First-principles data

When a bilayer of WSSe (S-W-Se from the bottom) on MoSSe (S-Mo-Se from the bottom) in AbA CbC stacking (sites lettered from the bottom, anions in capitals, strained to a common lattice) is calculated with r2SCAN+rVV10 (remark: not checked against measurements), the ΔE relative to AbA BaB stacking is 18.42 meV per unit cell, the d<sub>int</sub> (distance between the layers' facing atomic planes) is 3.281 Å, the dipole potential step (upper vacuum relative to lower vacuum) is 1401.2 mV, the wavenumber of the rigid-layer shear mode is 12.4 cm⁻¹, the rigid-layer LBM frequency is 27.1 cm⁻¹ and the electron transfer between the layers (positive when the upper layer gains electrons) is 1.80 ×10¹² cm⁻².
When a bilayer of H-MoSTe (S-Mo-Te from the bottom) on MoSe2 midway between AbA BaB and AbA CbC stacking (sites lettered from the bottom, anions in capitals, strained to a common lattice) is calculated with LDA (remark: not checked against measurements), the ΔE relative to AbA BaB stacking is 23.53 meV per unit cell, the d<sub>int</sub> (distance between the layers' facing atomic planes) is 3.074 Å and the dipole potential step (upper vacuum relative to lower vacuum) is 1316.2 mV.
We ran rev-vdW-DF2 in Quantum ESPRESSO on VASP's geometries on a bilayer of WSSe (S-W-Se from the bottom) on WSe2 midway between AbA BaB and AbA CbC stacking (registry given bottom first, anions in caps, strained to a shared lattice constant a) (remark: not checked against measurements; sensitive to the choice of valence shells) and found that its ΔE relative to AbA BaB stacking is 21.22 meV per unit cell.
When a bilayer of WSSe (Se-W-S from the bottom) on MoSe2 with its upper layer shifted 5/12 of the cell's long diagonal from AbA AcA stacking (sites lettered from the bottom, anions in capitals, strained to a common lattice, AbA BaB is at 1/3) is calculated with r2SCAN+rVV10 (remark: not checked against measurements), the ΔE relative to AbA BaB stacking is 10.48 meV per unit cell, the d<sub>int</sub> (distance between the layers' facing atomic planes) is 3.340 Å and the dipole potential step (upper vacuum relative to lower vacuum) is -672.0 mV.
We ran r2SCAN+rVV10 on a bilayer of MoSSe (S-Mo-Se from the bottom) in AbA CbC stacking (stacking listed bottom to top, anions in uppercase) (remark: not checked against measurements) and found that its ΔE relative to AbA BaB stacking is 17.30 meV per unit cell, its dipole potential step (upper vacuum relative to lower vacuum) is 1377.4 mV and its electron transfer between the layers (positive when the upper layer gains electrons) is 3.24 ×10¹² cm⁻².
When bilayer H-MoSTe (top, Te-Mo-S upward)/WSe<sub>2</sub> (bottom) with stacking order AbA CbC (registry given bottom first, anions in caps, strained to a shared lattice constant a) is calculated with HSE06-D3(BJ) on r2SCAN+rVV10 geometries (remark: not checked against measurements; sensitive to the layer spacing, which this method didn't relax), the ΔE relative to AbA BaB stacking is 60.24 meV per unit cell.
We ran rev-vdW-DF2 in Quantum ESPRESSO on VASP's geometries on a bilayer of MoSSe (S-Mo-Se from the bottom) on MoSe2 midway between AbA BaB and AbA CbC stacking (registry given bottom first, anions in caps, strained to a shared lattice constant a) (remark: not checked against measurements; sensitive to the choice of valence shells) and found that its ΔE relative to AbA BaB stacking is 20.24 meV per unit cell.
When an antiparallel bilayer of MoS2 midway between AbA BaB and AbA CbC stacking (stacking listed bottom to top, anions in uppercase) is calculated with HSE06-D3(BJ) on r2SCAN+rVV10 geometries (remark: not checked against measurements; sensitive to the layer spacing, which this method didn't relax), the ΔE relative to AbA BaB stacking is 29.61 meV per unit cell.